Q: What does PBEsol give for Li4NH (I41/a)?
A: The lowest zone-centre optic mode frequency (negative when imaginary) is 174.1 1/cm, the direction-averaged optical dielectric constant is 5.324, the directionally averaged long-wavelength refractive index is 2.307 and the linear birefringence (e-ray index minus o-ray index) is -0.142.

Task: estimate the PBE result for LaSc2S4Br (#123).
Answer: lowest zone-centre optic mode frequency (negative when imaginary) 14.71 1/cm

Task: estimate the PBE result for the W-Pt compound WPt (#123).
Answer: lowest zone-centre optic mode frequency (negative when imaginary) 104.3 1/cm

Task: estimate the MACE-MPA-0 (machine-learned potential) result for LuGa2AlO6 (lutetium gallium aluminum oxide) (#146).
Answer: lowest zone-centre optic mode frequency (negative when imaginary) 136.2 1/cm

Q: What does rVV10 give for AuO2 (P42/mnm)?
A: The lowest zone-centre optic mode frequency (negative when imaginary) is -78.86 1/cm.

Q: What does PET-OMat-S (machine-learned potential) give for HgMg3S3Se (#156)?
A: The lowest zone-centre optic mode frequency (negative when imaginary) is 30.98 1/cm.

Q: What does PBEsol give for cadmium metastannate (CdSnO3) (#155) (under biaxial strain of -3% in the (0001) plane)?
A: The lowest zone-centre optic mode frequency (negative when imaginary) is 84.76 1/cm.

Q: What does SevenNet-l3i5 (machine-learned potential) give for Sr2RuSnO6 (strontium ruthenium tin oxide) (#12)?
A: The lowest zone-centre optic mode frequency (negative when imaginary) is 77.30 1/cm.

Task: estimate the PET-MAD-S 1.6+D3(BJ) (machine-learned potential) result for CaMgF2I2 (#166).
Answer: lowest zone-centre optic mode frequency (negative when imaginary) -158.5 1/cm

Task: estimate the PET-OMat-S (machine-learned potential) result for the Zr-Ir-Hg compound ZrIr4Hg (#216).
Answer: lowest zone-centre optic mode frequency (negative when imaginary) -72.46 1/cm

Task: estimate the PET-MAD-S 1.6 (machine-learned potential) result for a freestanding sheet of BiSbSeTe2 (biaxially strained in plane by +2%).
Answer: lowest zone-centre optic mode frequency (negative when imaginary) 36.06 1/cm

Q: What does PET-OMat-S (machine-learned potential) give for the Zn-Pb-Bi compound Zn2PbBi (#6) (remark: doubtful)?
A: The lowest zone-centre optic mode frequency (negative when imaginary) is 31.46 1/cm.